Formula, Symmetry, System, Functional, Remark, Result
ordered Ga0.125Al0.875N, Cm, "Sr_{Al} center, an ordered alloy, on the 2a site with 4 N neighbours at a mean 1.90 Å", r2SCAN with HSE06 band edges + a polaron self-interaction correction, this method missed its lab check on levels, zero phonon line (electron capture at charge 0) 3.53 eV; relaxation energy (electron capture at charge 0) 0.73 eV; mean phonon energy (electron capture at charge 0) 69 meV; lower bound on the Huang Rhys factor (electron capture at charge 0) 10.5; classical barrier to nonradiative capture (electron capture at charge 0) 2.68 eV; emission width at 300 K (electron capture at charge 0) 0.57 eV
1T-hafnium(IV) sulfide, -, Pb_{Hf} center, r2SCAN+rVV10 with HSE06 band edges, a charge may not be stable, zero phonon line (electron capture at charge -1) 0.94 eV; relaxation energy (electron capture at charge -1) 0.29 eV; mean phonon energy (electron capture at charge -1) 30 meV; lower bound on the Huang Rhys factor (electron capture at charge -1) 9.6; classical barrier to nonradiative capture (electron capture at charge -1) 0.36 eV; emission width at 300 K (electron capture at charge -1) 0.31 eV